DFT results

Task: estimate the RPBE//r2SCAN+rVV10 result for the reaction Ti(acac)2* + F* + Hacac(g) → Ti(acac)3* + HF(g) at a top Ti atom (originally bonded to 4 O and 2 F) on anatase TiO2(101) after fluorination to 10.3 F nm⁻² (1.16 nm² slab cell) (remark: not checked against measurements; a state may be metastable; crowded by its periodic images).
Answer: reaction energy of the ligand's uptake 1.86 eV

Task: estimate the r2SCAN+rVV10 result for polar orthorhombic (Pca21) HfO2 with Sn on 25% of the cation sites (stress-free, one quasi-random Hf24Sn8O64 cell, single domain, axis 1 the long one and 3 along the polarization as counted from fluorite) (remark: not checked against measurements).
Answer: elastic constant C44 93 GPa, elastic constant C55 66 GPa and elastic constant C66 124 GPa

Q: What does r2SCAN+rVV10 give for the band of the O-H stretch of hydrogen-bonded OH bonded to Si (the higher in wavenumber of 2 such; one mode per cell) at the reacting site before the step O-H* + SiH3(NiPr2) → O-SiH3* + HNiPr2 on a-SiO2 (4.1 OH/nm²) (1.5 nm² per periodic cell) (remark: such values missed their lab check in r2SCAN+rVV10; one small patch, and a learned potential made the glass)?
A: The harmonic wavenumber is 3607 cm-1 and the harmonic wavenumber with D in place of H is 2625 cm-1.

Task: estimate the transition-state theory on optB88-vdW//r2SCAN+rVV10 result for the reaction RuO4 → RuO4* (between the inhibitors) at a full inhibitor layer of butanal (bound by butanal → C4H7O* + ½ H2; 3.8 per nm²) on clean (0001) facet of Ru (1.57 nm² supercell, gas pressure 10 Pa) (remark: not checked against measurements; from a constrained structure, not a true saddle; the adsorbed precursor is ionized, so this holds only at about one per cell; the inhibitors move aside, over an unknown barrier; the top may be a constrained point on the way into the layer; with estimated vibrations).
Answer: log10 of the net rate per site in s⁻¹, ignoring competing reactions (150 °C) 3.9, log10 of the net rate per site in s⁻¹, ignoring competing reactions (250 °C) 3.8 and log10 of the net rate per site in s⁻¹, ignoring competing reactions (350 °C) 3.4

Q: What does PBEsol on rescaled r2SCAN geometries give for an unsupported 0.27-nm-thick nanosheet with (110) faces, made of Ir [Fm-3m, no. 225] (d = 2 ML, current parallel to [001], T = 300 K) (remark: not checked against measurements)?
A: The ballistic conductance per width (Fermi level shifted by -0.2 eV) is 4.68 G₀/nm, the ballistic conductance per width (Fermi level shifted by -0.1 eV) is 4.45 G₀/nm, the ballistic conductance per width (Fermi level shifted by +0.1 eV) is 5.06 G₀/nm and the ballistic conductance per width (Fermi level shifted by +0.2 eV) is 5.45 G₀/nm.

Q: What does DFT-r2SCAN give for N on O's site in amorphous In-Ga-Zn oxide (In:Ga:Zn = 1:1:2) (at an O site originally bonded to Ga at 1.83 Å, Zn at 1.95 Å, Zn at 1.97 Å, Zn at 2.05 Å) (remark: a learned potential made the glass; not checked against measurements, and a related check on crystals missed; the RPA puts such levels lower in energy; one site in one model)?
A: The transition level below conduction band (+1/-1) is 1.18 eV.

Q: What does r2SCAN + spin-orbit coupling + Boltzmann transport with a constant mean free path give for Cs [Fm-3m, no. 225] (crystal structure from r2SCAN) (remark: the same calculation in r2SCAN missed its lab check)?
A: The ordinary weak-field Hall coefficient at 295 K (negative if electron-like) is -7.62 ×10⁻¹⁰ m³/C.

Task: estimate the optB88-vdW//r2SCAN+rVV10 result for the reaction O-H* + HfCl4 → O-HfCl3* + HCl on amorphous Ta2O5 with 4.7 OH per nm² (1.27 nm² cell) (remark: r2SCAN+rVV10 missed its lab check on barriers; a lower path may exist; one patch of a glass that a learned potential made; the slab has a lower form).
Answer: activation barrier (from the adsorbed state) 0.76 eV and transition-state energy (relative to the separated reactants) -1.33 eV

Q: What does LAK on r2SCAN geometries give for a Ga atom (neighbours O at 1.82, 1.83 and 1.87 Å; nearest metal Ga at 2.95 Å; 1.88 Å from the defect) at an O vacancy (charge +1; the missing O was bonded to 3 Ga; nearest metals Ga at 1.7 Å, Ga at 1.9 Å, Ga at 2.6 Å, Ga at 3.4 Å and Zn at 3.4 Å) in amorphous In-Ga-Zn oxide (In:Ga:Zn = 1:2:1) (remark: a learned potential made the glass; this form is never the stable one in HSE06)?
A: The net s spin on the atom (in its PAW sphere) is 0.052 electrons, the net p spin on the atom (in its PAW sphere) is 0.074 electrons and the net d spin on the atom (in its PAW sphere) is 0.010 electrons.

Q: What does HSE06-D3(BJ)//r2SCAN+rVV10 give for the etch step H(g) → H (on its neighbour Ge), with the surface's Si-Ge parted (the first reaction of H• near the Si-Ge back bond of (*Ge)2(*SiH)SiH; Ge in place of two of the site's Si neighbours) on Si(100)-(2×1) passivated with one H per dimer atom (two per dimer) (1.18 nm² slab cell) (remark: not checked against measurements)?
A: The reaction energy (from the separated reactants to the product) is -0.83 eV.

Task: estimate the r2SCAN+rVV10 on r2SCAN geometries result for an interstitial Ga solute atom in hydrogen-containing amorphous silicon nitride (SiN:H, 20% H) (midgap Fermi level) (remark: not checked against measurements; the glass is a bond-switching model; the guest binds to a flaw of the glass in some cells).
Answer: most stable charge state 1 e

Q: What does HSE06 ΔSCF give for a Zr atom (bonded to 7 O at 1.99 to 2.60 Å; 2.4 Å from the defect's centre; 3.9 Å into the orthorhombic Hf0.5Zr0.5O2 from the interface) at an O vacancy (charge +2; 1.8 Å into the orthorhombic Hf0.5Zr0.5O2 from the interface) in a stack of orthorhombic Hf0.5Zr0.5O2(100) on amorphous SiO2 (remark: atoms' shifts narrowly missed their lab check; one small model of the interface; the alloy is an ordered stand-in)?
A: The core-level Zr 3d binding-energy shift (relative to the mean line inside the orthorhombic Hf0.5Zr0.5O2 without the defect) is 0.15 eV.

Q: What does HSE06-D3(BJ)//r2SCAN+rVV10 give for the reaction N-H* + Ru(dmpd)2 → N-Ru(dmpd)* + Hdmpd (Ru(dmpd)2 = bis(2,4-dimethylpentadienyl)ruthenium) at a full inhibitor layer of acetic acid (bound by AcOH + NH2* → C2H3O2* + NH3; 4.3 per nm²) on amorphous Si3N4 with 4.3 NH2 and 4.3 NH per nm² (1.16 nm² cell) (remark: not checked against measurements; a spectator ligand has slipped on or left its metal; its edge-sharing tetrahedra may be unusually reactive; one patch of a glass that a learned potential made; the slab has a lower form)?
A: The reaction energy (from the separated reactants to the adsorbed products) is 2.43 eV.

Q: What does transition-state theory on optB88-vdW//r2SCAN+rVV10 give for bis(tert-butylimido)bis(dimethylamido)molybdenum adsorbed on a full inhibitor layer of butanal (bound by butanal → C4H7O* + ½ H2; 5.6 per nm²) on pristine TiN(100) (1.78 nm² supercell, gas pressure 10 Pa) (remark: not checked against measurements; its electronic state is in doubt; with estimated vibrations)?
A: The log10 of the equilibrium fractional coverage by the intact molecule, ignoring reactions (250 °C) is -7.0.

Q: What does r2SCAN+rVV10 give for Si2Cl6 adsorbed on a free monolayer of MoS2 (coverage 0.72 per nm², intact)?
A: The deformation energy of the surface is 0.00 eV, the deformation energy of the adsorbate is 0.07 eV, the interaction energy of the deformed adsorbate and surface is -0.54 eV and the nonlocal dispersion term of the adsorption energy is -0.44 eV.

Q: What does r2SCAN+rVV10 give for zinc blende Al0.83Sc0.17N doped with 16.7% La on the cation sites (stress-free, Al32Sc8La8N48 SQS supercell, one configuration)?
A: The effective coordination number of Al is 3.9, the mean bond length of Al is 1.922 Å, the effective coordination number of Sc is 4.0, the mean bond length of Sc is 2.078 Å, the effective coordination number of La is 4.0 and the mean bond length of La is 2.348 Å.

Task: estimate the binary-encounter-Bethe (BEB) theory on Hartree-Fock orbitals with an ωB97M-V threshold result for gaseous Nb(NtBu)H2 (name: (tert-butylimido)dihydridoniobium) (remark: not checked against measurements; Hartree-Fock's electronic state may differ from DFT's).
Answer: electron-impact ionization rate coefficient (Maxwellian electrons, kT = 2 eV) 7.3e-16 m³/s, electron-impact ionization rate coefficient (Maxwellian electrons, kT = 3 eV) 4.8e-15 m³/s, electron-impact ionization rate coefficient (Maxwellian electrons, kT = 5 eV) 2.8e-14 m³/s and electron-impact ionization rate coefficient (Maxwellian electrons, kT = 10 eV) 1.4e-13 m³/s

Task: estimate the PBE0-D3(BJ)//ωB97X-D3(BJ) result for the gas-phase ion-pair formation e⁻ + SeO2Br → SeO2⁺ + Br⁻ + e⁻ (remark: not checked against measurements).
Answer: thermochemical threshold energy at 0 K 8.70 eV

Q: What does ωB97M-V/SMD//B3LYP-D4 give for the first intermediate in the aqueous cleavage of the Ga-N bond of Ga(OH)2(H2O)-NHGa(OH)2(H2O) (a cluster model of GaN) by HF2⁻ (3 further explicit waters, etchant at 1 mol/L, a path on which the metal first binds the new group; at this point: with the bond whole and a new group other than water on the metal)?
A: The Ga-N Wiberg bond order (bond to the leaving group) is 0.54, the intrinsic atomic orbital charge on the central Ga is 1.39 e, the intrinsic atomic orbital charge on the leaving N is -0.96 e and the Ga-F Wiberg bond order (new bond) is 0.54.

Task: estimate the HSE06 on r2SCAN+rVV10 geometries result for HfO2, tetragonal, S.G. P42/nmc, cation sites 12.5% Sc and 12.5% Ta (stress-free, Hf24Sc4Ta4O64 SQS supercell, one configuration) (remark: the same calculation in r2SCAN+rVV10 missed its lab check; the tetragonal cell is distorted, and is tetragonal only on average).
Answer: energy relative to the polar Pca21 phase 57.6 meV per formula unit

Task: estimate the B2GP-PLYP-D3(BJ)//ωB97X-D3(BJ) result for the gas-phase dissociative electron attachment e⁻ + SiF2(OSiMe3) → SiF(OSiMe3)⁻ + F (remark: not checked against measurements).
Answer: thermochemical threshold energy at 0 K 4.54 eV

Q: What does PBE0-D3(BJ) give for the gas-phase reaction BH2(OEt) → BH + EtOH?
A: The magnitude of the transition state's imaginary frequency is 1210 cm-1, the B-H distance in the transition state (breaking bond) is 1.580 Å, the B-O distance in the transition state (breaking bond) is 1.505 Å and the O-H distance in the transition state (forming bond) is 1.056 Å.

Task: estimate the rev-vdW-DF2 result for an ethanethiol molecule adsorbed on the clean (110) surface of RuO2 (molecular adsorption, coverage 0.85 nm⁻²) (remark: the same calculation in r2SCAN+rVV10 missed its lab check; at best metastable, as a reacted form is lower in r2SCAN+rVV10).
Answer: adsorption energy (negative if bound) -1.84 eV

Q: What does DFT-r2SCAN give for an aluminum atom occupying a zinc lattice site (Al_Zn) in wurtzite ZnO [P63mc, no. 186] (charge state +1) (remark: such values missed their lab check, which had only other elements)?
A: The initial-state Zn 2p binding-energy shift from the perfect crystal (mean over 12 atoms 3.2 Å from the defect's centre) is 0.55 eV.

Task: estimate the harmonic transition-state theory on r2SCAN+rVV10//rev-vdW-DF2 result for the dissociation of adsorbed CH3CH2O into adsorbed CH3CHO and H on Mo(110) (remark: the same calculation in rev-vdW-DF2 missed its lab check on barriers).
Answer: log10 of the forward rate constant in s⁻¹ (200 °C) 5.8, log10 of the forward rate constant in s⁻¹ (300 °C) 7.0, log10 of the forward rate constant in s⁻¹ (400 °C) 7.9 and log10 of the backward rate constant in s⁻¹ (300 °C, per site at unit coverages) 4.0

Task: estimate the ωB97M-V//ωB97X-D3(BJ) result for gaseous Mg(EtCp) (name: (ethylcyclopentadienyl)magnesium).
Answer: change in the cation's energy on relaxing from the neutral's geometry -0.22 eV and change in the anion's energy on relaxing from the neutral's geometry -0.28 eV

Task: estimate the ωB97X-D3(BJ) result for gaseous Ir(NH2)2 (name: diamidoiridium).
Answer: Ir-N distance (center to ligand) 1.877 Å and N-Ir-N angle 164 degrees

Q: What does a mean-field microkinetic model on optB88-vdW//rev-vdW-DF2 (worse than guessing on published processes) give for thermal ALD of CuAl2 on Al-terminated θ-CuAl2(001) from Cu(P(CH3)3)Cp, then Al(CH3)3 (doses: 10 Pa for 2 s then 100 Pa for 10 s, with 5 s purges) (remark: this model missed its lab check; the precursor already loosens a ligand as it lands; the model has no sink for the precursor's carbon, so any that stays limits growth; saturation is unsure, as dense layers rebuild the surface; growth, off the film's composition, with solid C favoured; the amount may depend on the film's assumed reach; the co-reactant alone keeps depositing its own metal)?
A: The net Al growth per cycle (400 °C) is 5.1 atoms/nm² and the net Cu growth per cycle (400 °C) is 5.0 atoms/nm².

Task: estimate the binary-encounter-Bethe (BEB) theory on Hartree-Fock orbitals with an ωB97M-V threshold result for gaseous HfBr (name: hafnium monobromide) (remark: not checked against measurements; its ionization threshold is unsure; Hartree-Fock's electronic state may differ from DFT's).
Answer: total electron-impact ionization cross section at 8 eV 0.283 Å², total electron-impact ionization cross section at 10 eV 1.28 Å², total electron-impact ionization cross section at 12 eV 2.28 Å², total electron-impact ionization cross section at 15 eV 4.23 Å², total electron-impact ionization cross section at 20 eV 6.63 Å² and total electron-impact ionization cross section at 30 eV 8.90 Å²

Q: What does DFT-r2SCAN give for an O atom (bonded to 3 In; to 4 In without the defect; 3.66 Å from the defect) at an O vacancy (charge 0; the missing O was bonded to 4 In; nearest metals In at 1.7 Å, In at 2.3 Å, In at 2.6 Å, In at 2.7 Å and Ga at 3.4 Å) in non-crystalline In–Ga–Zn oxide with [In]:[Ga]:[Zn] = 10:1:1 (remark: not checked against measurements; a learned potential made the glass; it may ionize in a larger cell; with the core hole its sign may differ)?
A: The initial-state O 1s binding-energy shift (relative to its element's mean in the defect-free film) is -0.31 eV and the initial-state O 1s binding-energy shift (relative to the same atom without the defect) is -0.26 eV.

Task: estimate the DD-PBE0 on HSE06 geometries result for Ti on Zr's site in monoclinic ZrO2 [P21/c] (charge +1, spin 1/2, about C1 symmetry, nucleus: O with 3 Zr at 2.05 to 2.14 Å, 2.74 Å from the atom with the most spin) (remark: a lower, rearranged state exists).
Answer: isotropic ¹⁷O hyperfine coupling a -2.20 MHz, axial ¹⁷O hyperfine coupling b (A∥ = a + 2b) -4.00 MHz, quadrupole coupling eQVzz/h of ¹⁷O -0.55 MHz and net spin on the atom (in its Voronoi cell) 0.021 electrons

Task: estimate the r2SCAN+rVV10 result for the reaction MoCl5 → MoCl5* (between the inhibitors) at a full inhibitor layer of iodoethane (bound by EtI → C2H4* + I* + ½ H2; 2.7 per nm²) on clean (110) facet of W (in-plane cell area 1.48 nm²) (remark: not checked against measurements; the inhibitors move aside, over an unknown barrier; the top may be a constrained point on the way into the layer).
Answer: transition-state energy (relative to the separated reactants) -1.71 eV